Simulation summary

- gaseous tetrakis(dimethylamido)hafnium (Hf(NMe2)4), Hf atom (bonded to 4 N), free molecule: r2SCAN+rVV10 r(Hf-N) 2.03 Å
- low-cristobalite SiO2 (101) facet terminated by single silanols at 4.9/nm², Hf atom (in C7H10HfN; bonded to N and 6 C, and to 2 O of the surface) of the adsorbed product of the step O-Hf(C5H5)(NMe2)2* → O-Hf(C5H5)(NMeCH2)* + HNMe2 (earlier: HfCp(NMe2)3 binds at O-H and loses NMe2 as HNMe2), areal coverage of 0.61 per square nanometer: r2SCAN+rVV10 (remark: the product may have lower forms) r(Hf-N) 2.06 Å, shortest Hf-C bond distance 2.18 Å, distance from Hf to its farthest bonded C neighbor 2.54 Å, closest Hf–O contact distance to the surface 1.97 Å, longest Hf–O bond length to the surface 2.35 Å, height relative to the topmost heavy atom of the surface before adsorption 1.3 Å